Computed values

According to r²SCAN, ZnBe₃Se₄ (P-43m, no. 215) has an ε_elec from r2SCAN of 5.78.
At the r²SCAN level, BaCa₃As₂O (I4mm, no. 107) shows an ε_elec from r2SCAN of 7.19.
At the r²SCAN level, Tl₄TeO₅ (P4₁, no. 76) shows an ε_elec from r2SCAN of 6.27.
According to r²SCAN, KAsO2 (Ibam) has an ε_elec from r2SCAN of 3.03.
At the r²SCAN level, NaBeAs (P6₃/mmc, no. 194) shows an ε_elec from r2SCAN of 7.07.
According to r²SCAN, NaPF6 (R3) has an ε_elec from r2SCAN of 1.77.
According to r²SCAN, C2S (Ca₂SiO₄) (P-3m1, no. 164) has an ε_elec from r2SCAN of 3.11.
According to r²SCAN, Tl₂PdCl₆ (Fm-3m, no. 225) has an ε_elec from r2SCAN of 4.76.
According to r²SCAN, Mg₂NbN₃ (Cmcm, no. 63) has an ε_elec from r2SCAN of 6.08.
At the r²SCAN level, Ag₂CdGeS₄ (I-42m, no. 121) shows an ε_elec from r2SCAN of 6.56.
According to r²SCAN, Rb₂CuInCl₆ (Fm-3m, no. 225) has an ε_elec from r2SCAN of 5.09.
According to r²SCAN, RbAl(SeO₄)₂ (P-3m1, no. 164) has an ε_elec from r2SCAN of 2.49.